First-principles data

According to DFT-HSE06, Ga3Al3P4N2 (P3m1, trigonal) (-1.2% equibiaxial strain in (11-20)) has a theoretical smallest direct gap of 0.633 eV, an energy relative to the unstrained cell of 3.609 meV/atom and a mean in-plane stress, positive in tension of -2.890 GPa. At the optB86b-vdW+SOC level, C15 PuAl2 (remark: not the ground state) shows a theoretical band gap of 0.00 eV. Experimentally, PuAl2 (Fd-3m) has a band gap of 0 eV (MgCu2 type, metallic, no gap). At the MACE-MPA-0 (machine-learned potential) level, TiMoMn4 (F-43m, cubic) (biaxially strained by +1.6% in the (001) plane, cell otherwise fixed) shows an energy relative to the unstrained cell of 8.062 meV/atom and a mean in-plane stress, positive in tension of 6.170 GPa. At the r2SCANh level, Na2MnSiSe4 (P-4, tetragonal) shows a theoretical band gap of 3.07 eV. According to TM, Ba2Ag6In (P-3m1, trigonal) has a density of states within about 0.2 eV of the Fermi level of 0.491 states/eV per atom. According to DFT-PBEsol, MgBeMn2Te4 (Cm, monoclinic) has a formation energy of -0.22 eV per atom. According to DFT-PBEsol, Co2FeNiS6 (R3, rhombohedral) (+1.5% uniaxial strain parallel to [0001]) has a lattice constant a of 5.607 Å, a lattice constant c of 15.03 Å, a density of 5.173 g/cm³, a mean distance to the nearest neighbour of 2.184 Å, a shortest distance from Co to its first shell of neighbours of 2.178 Å and a longest distance from Co to its first shell of neighbours of 2.274 Å. According to SevenNet-l3i5 (machine-learned potential), GeO2 (C2/m, monoclinic) has a formation energy of -1.57 eV per atom. Experiment gives GeO2 (amorphous) a formation enthalpy of -128.3 kcal/mol (298 K, glass). At the DFT-PBEsol level, Rb2MoOCl5 (I4mm, tetragonal) (remark: doubtful) shows an electron effective mass of 1.68 electron masses. According to DFT-PBEsol, Ti2Co4GaAl (P4/mmm) (P4/mmm order with 67% unlike pairs) has a volume of 11.9 Å³ per atom. According to DFT-PBEsol, Co2PdPtNi5 (P1, triclinic) (remark: doubtful: it relaxed to a cell whose proportions differ from the given one's by over 8%) has a magnetic moment of 0.85 μB per atom. At the r2SCAN+rVV10 level, IrGeTe4 (P2/m) shows a mean distance from the Ge site to its 6 nearest neighbours of 2.826 Å. At the DFT-HSE06 level, IrN2 (P21/c, monoclinic) (-1% uniaxial strain parallel to [010]) shows an electron effective mass of 1.43 electron masses. According to DFT-HSE06, Mg6SnO8 (Fm-3m, cubic) (-0.75% equibiaxial strain in (001)) has an electron effective mass of 0.35 electron masses. At the PBEsol+SOC level, InAl5P2As4 (P3m1, trigonal) (-0.5% equibiaxial strain in (0001)) shows a theoretical smallest direct gap of 1.017 eV. At the DFT-PBEsol level, CoPd2 (Immm, orthorhombic) (+2.25% equibiaxial strain in (001)) shows a theoretical band gap of 0.00 eV. At the MACE-MPA-0 (machine-learned potential) level, ScAl2Ga2N5 (C2, monoclinic) shows a bulk modulus of 162 GPa. According to DFT-r2SCAN, Zr5TeS3 (Cm, monoclinic) has a lattice constant a of 14.60 Å, a lattice constant b of 3.629 Å, a lattice constant c of 9.955 Å, a density of 5.816 g/cm³, a mean distance to the nearest neighbour of 2.672 Å and a β of the conventional cell of 132.6 °. According to r2SCAN+rVV10, W4Mn3 (R-3m, rhombohedral) (remark: doubtful) has a formation energy of 0.21 eV per atom. At the MACE-MPA-0 (machine-learned potential) level, RePt3O6 (Cmmm, orthorhombic) (remark: without LO-TO splitting) shows a highest zone-center phonon of 535 cm⁻¹. At the DFT-HSE06 level, CdHg3S4 (P-43m, cubic) shows a volume of 25.8 Å³ per atom. According to DFT-HSE06, V4TaC5 (I4/m, tetragonal) (remark: doubtful: it includes the strain energy of another functional's geometry) has a formation energy of -0.55 eV per atom. At the PET-OMat-S (machine-learned potential) level, Sc4CoPd2Zn (R-3m, rhombohedral) shows a formation energy of -0.62 eV per atom. According to MACE-MPA-0 (machine-learned potential), Sr6In2O (Fm-3m, cubic) (+0.5% uniaxial strain parallel to [111]) has a volume of 34.1 Å³ per atom. According to DFT-r2SCAN, Ge3SeTe2 (P3m1) has a theoretical band gap of 0.58 eV. According to PET-OMAD-S (machine-learned potential), HfTiCSi (Pm, monoclinic) has a shear modulus (Hill average) of 87.75 GPa, a Young's modulus (Hill average) of 223.1 GPa, a Poisson's ratio (Hill average) of 0.271, a longitudinal speed of sound in a polycrystal of 5.910 km/s, a transverse speed of sound in a polycrystal of 3.312 km/s and an elastic Debye temperature of 457.2 K. According to DFT-PBEsol, In4SiO8 (C2/m, monoclinic) (at 16 GPa) (remark: doubtful) has a hole mass (harmonic mean over directions) of 4.179 m_e. According to PET-OMat-S (machine-learned potential), SnIn2Se2Te2 (I-4m2, tetragonal) (remark: without LO-TO splitting) has a highest zone-center phonon of 183 cm⁻¹. At the DFT-PBEsol level, B2AsSb (R3m, rhombohedral) shows a bulk modulus of 119 GPa. At the MACE-MPA-0 (machine-learned potential) level, Cu2ZnSiO4 (C2/m, monoclinic) shows a shear modulus (Hill average) of 53.90 GPa, a Young's modulus (Hill average) of 142.2 GPa, a Poisson's ratio (Hill average) of 0.319, a longitudinal speed of sound in a polycrystal of 6.115 km/s, a transverse speed of sound in a polycrystal of 3.151 km/s and an elastic Debye temperature of 474.1 K. According to DFT (LDA), PuGe2 (P6/mmm) (remark: not the ground state) has a density of states within about 0.2 eV of the Fermi level of 2.406 states/eV per atom, a mean Fermi velocity of 1.217 10⁵ m/s, a spin polarisation near the Fermi level of 77.79 % and a largest spin moment on one atom of 4.943 μB. According to DFT-HSE06, B-Ta2O5 (-4.5% uniaxial strain parallel to [100]) has a theoretical band gap of 4.94 eV. As measured, unstrained Ta2O5 (phase not stated) has a band gap of 4.0 eV.